We ran r2SCAN+rVV10 on Ag$_{2}$MoO$_{2}$F$_{4}$ in C2/m, monoclinic and found that its energy separation between the two highest valence bands is 0.52 eV.
We ran r2SCAN+rVV10 on Cd(NH$_{3}$)$_{2}$F$_{2}$ in C2/m, monoclinic and found that its energy separation between the two highest valence bands is 1.22 eV.
When K$_{2}$PbSeS in P2$_{1}$/m, monoclinic is calculated with r2SCAN+rVV10, the energy separation between the two highest valence bands is 0.52 eV.
When Sr$_{2}$P$_{3}$ in P2$_{1}$/c, monoclinic is calculated with r2SCAN+rVV10, the energy separation between the two highest valence bands is 0.00 eV.
We ran r2SCAN+rVV10 on C$_{4}$H$_{3}$NO$_{3}$ in P2$_{1}$/c, monoclinic and found that its energy separation between the two highest valence bands is 0.00 eV.
We ran DFT (r2SCAN) on yavapaiite-type SrGe(PO$_{4}$)$_{2}$ in C2/m, monoclinic and found that its energy separation between the two highest valence bands is 0.14 eV.
When C$_{18}$H$_{16}$O$_{4}$S$_{2}$ in P-1, triclinic is calculated with r2SCAN+rVV10, the energy separation between the two highest valence bands is 0.23 eV.
When NaEr(PO$_{4}$)F in C2/m, monoclinic is calculated with DFT (r2SCAN), the energy separation between the two highest valence bands is 0.00 eV.
We ran r2SCAN+rVV10 on K$_{2}$NaLiSe$_{2}$ in Ibam, orthorhombic and found that its energy separation between the two highest valence bands is 0.00 eV.
We ran DFT (r2SCAN) on Rb3PaO4 in P2/c and found that its energy separation between the two highest valence bands is 0.00 eV.
When C$_{17}$H$_{10}$F$_{4}$N$_{2}$ in P-1, triclinic is calculated with r2SCAN+rVV10, the energy separation between the two highest valence bands is 0.21 eV.
When C5H3NO3S in Pna21 is calculated with r2SCAN+rVV10, the energy separation between the two highest valence bands is 0.00 eV.
We ran DFT (r2SCAN) on SrO$_{2}$ in I4/mmm, tetragonal and found that its energy separation between the two highest valence bands is 0.00 eV.
When Cs$_{2}$Mg$_{2}$Te$_{2}$Se in C2/m, monoclinic is calculated with r2SCAN+rVV10, the energy separation between the two highest valence bands is 0.07 eV.
We ran r2SCAN+rVV10 on C$_{11}$H$_{19}$Cl$_{2}$NO$_{3}$RuS$_{2}$ in P-1, triclinic and found that its energy separation between the two highest valence bands is 0.00 eV.
We ran DFT (r2SCAN) on Na$_{4}$ScRh$_{3}$O$_{8}$ in R-3m, rhombohedral and found that its energy separation between the two highest valence bands is 0.19 eV.
We ran DFT (r2SCAN) on RbCdAlF6 in Imma and found that its energy separation between the two highest valence bands is 0.33 eV.
We ran r2SCAN+rVV10 on defect chalcopyrite CdAl2Se4 in I-4 and found that its energy separation between the two highest valence bands is 0.00 eV.
When TlPd$_{3}$O$_{4}$ in Fm-3m, cubic is calculated with DFT (r2SCAN), the energy separation between the two highest valence bands is 0.00 eV.
We ran DFT (r2SCAN) on Bi$_{2}$WO$_{6}$ in Cmc2$_{1}$, orthorhombic and found that its energy separation between the two highest valence bands is 0.00 eV.
We ran r2SCAN+rVV10 on C$_{9}$H$_{12}$N$_{2}$O$_{7}$S in P-1, triclinic and found that its energy separation between the two highest valence bands is 0.15 eV.
When Rb$_{6}$BaBr$_{8}$ in Fm-3m, cubic is calculated with r2SCAN+rVV10, the energy separation between the two highest valence bands is 0.00 eV.
We ran DFT (r2SCAN) on YBiO$_{3}$ in C2/c, monoclinic and found that its energy separation between the two highest valence bands is 0.00 eV.
We ran r2SCAN+rVV10 on Cs$_{4}$Pm$_{3}$YS$_{8}$ in R-3m, rhombohedral and found that its energy separation between the two highest valence bands is 0.00 eV.